DFT results

compound	space group	case	functional	remark	result
CoNi2Al4	R-3m	(0001) surface, 6.5 Å film	HSE06	-	DOS within ~0.2 eV of EF 0.279 states/eV per atom
Ta4W	-	(100) surface slab, about 7 Å thick ({210} on the underlying cubic axes), with Mo for the outermost Ta	HSE06	-	DOS within ~0.2 eV of EF 0.640 states/eV per atom
rhombohedral Na2TcI6	R-3	-	vdW-DF3-opt1	-	DOS within ~0.2 eV of EF 1.155 states/eV per atom
VMo6	R-3m	(0001) surface, 6.3 Å film	PBEsol	-	DOS within ~0.2 eV of EF 0.998 states/eV per atom
trigonal La3In2Ga(10-10) surface	P-3m1	18.8 Å film	PBEsol	-	DOS within ~0.2 eV of EF 0.655 states/eV per atom
tetragonal MnCo5Ga4(110) surface	P4/mmm	4.0 Å film	r2SCAN	-	DOS within ~0.2 eV of EF 0.513 states/eV per atom; spin polarization around the Fermi energy -22.23 %; maximum local spin moment 3.951 Bohr magnetons
Rh3Sn	P63/mmc	(10-10) surface, 14.5 Å film	r2SCAN+SOC	doubtful	DOS within ~0.2 eV of EF 0.774 states/eV per atom
Ti5MnRh4	P4/mmm	-	r2SCAN	-	DOS within ~0.2 eV of EF 0.630 states/eV per atom
orthorhombic CaGa2Al(001) surface	Pnma	5.6 Å film	r2SCAN	-	DOS within ~0.2 eV of EF 0.319 states/eV per atom
orthorhombic HfNiSi3(010) surface	Cmmm	10.1 Å film	LDA	-	DOS within ~0.2 eV of EF 0.505 states/eV per atom
tetragonal V4MoMn5(110) surface	P4/mmm	8.1 Å film	r2SCAN+rVV10	-	DOS within ~0.2 eV of EF 0.792 states/eV per atom
CuIn3	P21/m	-	HSE06	-	DOS within ~0.2 eV of EF 0.318 states/eV per atom